| formula | space group | case | functional | remark | result |
|---|---|---|---|---|---|
| amorphous SiO2 surface bearing 4.1 OH groups per nm² | - | reaction O-H* + HfCp2Cl2 → O-Hf(C5H5)Cl2* + CpH (HfCp2Cl2 = dichlorobis(cyclopentadienyl)hafnium) at a full inhibitor layer of acetic acid (bound by AcOH + OH* → C2H3O2* + H2O; 3.4 per nm²), 1.45 nm² surface unit cell | optB88-vdW//r²SCAN+rVV10 | not checked against measurements; one patch of a glass that a learned potential made; the slab has a lower form | reaction energy (from the separated reactants to the separated products) -0.42 eV |
| dissociation of adsorbed SiCl2OH into adsorbed SiClOH and Cl on Mo/Si-terminated tetragonal MoSi2(110) | - | - | RPBE//rev-vdW-DF2 | not checked against measurements | reaction energy (each species adsorbed separately) -0.34 eV |
| As in place of one Ti atom 4.2 Å below the TiN(100) surface | - | - | rev-vdW-DF2 | this method missed its lab check on pure metals | substitution energy (As taken from gaseous AsH3 minus 3/2 H2, Ti returned to solid Ti) 5.99 eV |
| gaseous MoF5(NHMe) | - | name: pentafluoro(methylamido)molybdenum | binary-encounter-Bethe (BEB) theory on Hartree-Fock orbitals with an ωB97M-V threshold | not checked against measurements; Hartree-Fock's electronic state may differ from DFT's | electron-impact ionization rate coefficient (Maxwellian electrons, kT = 2 eV) 6.1e-17 m³/s; electron-impact ionization rate coefficient (Maxwellian electrons, kT = 3 eV) 6.7e-16 m³/s; electron-impact ionization rate coefficient (Maxwellian electrons, kT = 5 eV) 6.4e-15 m³/s; electron-impact ionization rate coefficient (Maxwellian electrons, kT = 10 eV) 5e-14 m³/s |
| gaseous In(C2H5)3 | - | - | r²SCAN+rVV10 | - | dimerisation energy (per dimer, negative if bound) -0.62 eV |
| aqueous-phase F⁻ attack that cleaves the Si–N bond of the SiN_x model cluster SiF3-NHSiH3 | - | explicit solvation by 3 further H2O, 1 mol dm⁻³ etchant, by an associative mechanism | ωB97M-V/SMD//B3LYP-D4 | this method missed its lab check | Gibbs energy of the reactant complex relative to the separated reactants (25 °C) 21.0 kJ/mol; Gibbs energy of the first intermediate relative to the separated reactants (adduct, 25 °C) -32.5 kJ/mol; Gibbs energy of the second transition state relative to the separated reactants (Si-O forms, 25 °C) -0.7 kJ/mol; Gibbs energy of the second intermediate relative to the separated reactants (adduct, 25 °C) -3.6 kJ/mol; Gibbs energy of the third transition state relative to the separated reactants (2 H transfers, 25 °C) 17.2 kJ/mol; Gibbs energy of the third intermediate relative to the separated reactants (adduct, 25 °C) -53.1 kJ/mol |
| CuAl2 | I4/mcm, no. 140 | dissolved Mn, rich conditions defined by equilibrium with the elemental solids or by vacancy formation energies falling to zero, other intermetallic or compound phases disregarded | optB86b-vdW on r²SCAN geometries | the same calculation in r2SCAN missed its lab check; this route is in doubt | equilibrium activation energy of diffusion by Al vacancies, from its most stable site (Cu-rich) 1.83 eV; equilibrium activation energy of diffusion by Al vacancies, from its most stable site (Al-rich) 2.78 eV |
| amorphous In-Ga-Zn oxide (In:Ga:Zn = 1:4:1) | - | O atom (bonded to 2 Ga and 1 Zn at 1.80 to 1.99 Å), defect-free, quenched sample 1 | r2SCAN | such values missed their lab check; a learned potential made the glass | quadrupole coupling C_Q of ¹⁷O 4.78 MHz; field-gradient asymmetry η 0.67 |
| the gas-phase reaction SbMe2 → SbMe + Me | - | - | a collision-limit estimate on PBE0-D3(BJ) | not checked against measurements | log10 of an upper bound on the high-pressure rate constant in s⁻¹ (200 °C) -7.3; log10 of an upper bound on the high-pressure rate constant in s⁻¹ (300 °C) -3.0; log10 of an upper bound on the high-pressure rate constant in s⁻¹ (400 °C) 0.0 |
| Cl on S's site near the interface of amorphous HfO2 on monolayer MoS2 | - | z = 1.3 Å into the MoS2 monolayer, with z = 0 at interface 1 | HISS | one site in one model; shallow levels aren't counted; includes a wider rearrangement of the stack; a broken-symmetry spin state; its depth differs with its charge | stable charge with the Fermi level at the VBM of monolayer MoS2 1 e; stable charge with the Fermi level at the CBM of monolayer MoS2 -3 e |
| host-network oxygen near the interface of a-In3GaZn2O8 covered by a-HfO2 | - | 6.6 Å into the amorphous In3GaZn2O8 from interface 2, total charge +1, reaction: O-H → H on another O, sought towards the channel's middle | HSE06 | one path at one site in one model; may include a change elsewhere in the stack; not checked against measurements | forward barrier 1.47 eV; reverse barrier 1.51 eV; reaction energy (final less initial state) -0.04 eV |
| clean Si(001)-2×1 with rebonded SB steps | - | reaction SiHCl3(g) → SiCl3* + H* (dissociative adsorption) at the two atoms of the upper terrace's last dimer (bare Si and bare Si), 4.73 nm² cell | r²SCAN+rVV10 | the steps were kept buckled, though a level form with spins is lower in some methods | length of the new Si-Si bond in the product 2.32 Å; length of the new H-Si bond in the product 1.49 Å |
| amorphous HfO2 with 6.7 OH per nm² | - | reaction Ru(EtCp)2 → Ru(EtCp)* + EtCp* (Ru(EtCp)2 = bis(ethylcyclopentadienyl)ruthenium), 1.19 nm² cell, gas at 10 Pa | transition-state theory on ωB97M-V//r²SCAN+rVV10 | r2SCAN+rVV10 missed its lab check on sticking probabilities; crowded by its periodic images; one patch of a glass that a learned potential made; the product can fall back, so it assumes a further step that takes 1 s; the saddle may be that of another motion; with estimated vibrations | log10 of the net rate per site in s⁻¹, ignoring competing reactions (150 °C) -36.8; log10 of the net rate per site in s⁻¹, ignoring competing reactions (250 °C) -30.3; log10 of the net rate per site in s⁻¹, ignoring competing reactions (350 °C) -27.5; log10 of the net rate per site in s⁻¹, ignoring competing reactions (450 °C) -25.8 |
| a-Ga2O3 | - | O atom (neighbours Ga at 1.85 Å (which has 4 O), Ga at 1.90 Å (5 O), Ga at 1.99 Å (4 O); H at 2.21 Å; 2.22 Å from the defect) at interstitial H (charge -1; as H on metal; nearest metals Ga at 1.6 Å, Ga at 1.7 Å, Ga at 2.5 Å, Ga at 2.6 Å and Ga at 3.2 Å) | LAK on r²SCAN geometries | such values missed their lab check; a learned potential made the glass; usually not the lowest form at this charge | quadrupole coupling C_Q of ¹⁷O 4.40 MHz; field-gradient asymmetry η 0.52 |
| TaN | P-6m2 | O trapped at a vacancy of Ta, O next to 2 Ta and 4 N | r2SCAN | not checked against measurements | binding energy of interstitial O to the vacancy (positive if they attract, without zero-point energy) 1.08 eV; binding energy of interstitial O to the vacancy (positive if they attract, with zero-point energy) 1.11 eV |
| missing oxygen atom in amorphous Ga-Zn oxide with an Ga-to-Zn atomic ratio of 2:1 | - | electron chemical potential at the CBM, ½O2 as the reservoir | HISS | a learned potential made the glass; not checked against measurements | standard deviation over samples of the lowest formation energy plus long-range migration barrier (charge +2) 0.20 eV |
| silicon vacancy (V_Si) in the vicinity of the Si(110)-SiO2 interface | - | 6.7 Å into Si from interface 1, 4-fold Si-coordinated site | HSE06 | one site in one model; this method missed its lab check | effective correlation energy U (charge 0) 0.48 eV |
| gas-phase dissociative ionization e⁻ + PMe2Ph → PMe2⁺ + Ph + 2 e⁻ | - | - | PBE0-D3(BJ)//ωB97X-D3(BJ) | not checked against measurements | thermochemical threshold energy at 0 K 11.44 eV |
| Zn(C2H5)(hfac)(ads) on Cu(111) | - | hfac: hexafluoroacetylacetonate | detailed balance with unit sticking on rev-vdW-DF2 | this method missed its lab check on binding energies | log10 of the desorption rate constant in s⁻¹ (200 °C) 6.4; log10 of the desorption rate constant in s⁻¹ (300 °C) 8.4; log10 of the desorption rate constant in s⁻¹ (400 °C) 9.7 |
| F_ad on free-standing ML h-BN | - | - | rev-vdW-DF2 | such values missed their lab check | transition level above valence band (0/-1) 1.01 eV; transition level relative to the vacuum level (0/-1) -4.96 eV |
| gas-phase reaction Se(OMe)2 → Se(OMe) + OMe | - | - | CCSD(T)//PBE0-D3(BJ) | not checked against measurements | bond dissociation enthalpy at 298 K 243.7 kJ/mol |
| interstitial C at the Σ3 (111)[1-10] symmetric tilt grain boundary in fluorite NiSi2 | - | one segregated atom for every 0.88 nm² of boundary | r2SCAN | not checked against measurements | Rice-Wang change in the work of separation per solute atom (negative if embrittling) (solute at its most stable site on either fracture surface) -0.22 eV; change in the work of separation per area (solute at its most stable site on either fracture surface) -0.04 J/m²; free-surface segregation energy from an interstitial site in bulk NiSi2 (negative if bound) (solute at its most stable site on either fracture surface) -1.34 eV |
| gas-phase reaction Ge(acnac)2 → Ge(acnac) + acnac | - | acnac: 4-methylamino-3-penten-2-onato | r²SCAN-D4//PBE0-D3(BJ) | not checked against measurements | bond dissociation enthalpy at 298 K 285.8 kJ/mol |
| wurtzite GaN co-doped with Zn (25% of cation sites) and Hf (25% of cation sites) | - | zero pressure, one Ga24Zn12Hf12N48 SQS | HSE06 | the same calculation in r2SCAN+rVV10 missed its lab check | optical permittivity perpendicular to c 5.62; optical permittivity along c 5.79 |